First-principles data

fully H-terminated Si(111) surface dosed with a further 10.4 H atoms per nm², recoil ejection of H from the surface, kick along the outward normal to the H atom, which has 1 H-Si bond to the surface and is outermost, 1.15 nm² cell at 0 K by r2SCAN (remark: this method missed its lab check on differences between elements' cohesive energies) → frozen-atom removal energy (to take neutral H far away with every atom frozen) 3.66 eV
amorphous HfO2 with 6.7 OH per nm², then modified (added HCl: 6.7 per nm²), recoil ejection of H3O from the surface, kick along the outward normal to the group H3O as a whole, which has no covalent bonds to the surface and whose O lies 0.41 Å below the highest atom, 1.19 nm² cell at 0 K by PBEsol on r2SCAN geometries (remark: not checked against measurements; it's an ion on the surface but leaves neutral, so this includes moving an electron; a learned potential made the glass) → frozen-atom removal energy (to take neutral H3O far away with every atom frozen) 6.54 eV
(110) surface of copper, initially bare, with 16.7 nitrogen atoms added per square nanometer, recoil ejection of N from the surface, kick along the outward normal to the N atom, which has 4 N-Cu bonds to the surface and lies 0.05 Å below the highest atom, 0.72 nm² cell at 0 K by RPBE on r2SCAN geometries (remark: the same calculation in r2SCAN missed its lab check on differences between elements' cohesive energies) → frozen-atom removal energy (to take neutral N far away with every atom frozen) 5.09 eV